compound, space group, method, result
intermetallic CoZn2Ga, Cmmm, DFT-r2SCAN, theoretical bandgap 0.00 eV
NaCaOF, P4/mmm, DFT-r2SCAN, theoretical density 3.10 g/cm3; energy relative to the most stable decomposition products 57 meV atom⁻¹; cohesive energy 4.75 eV/atom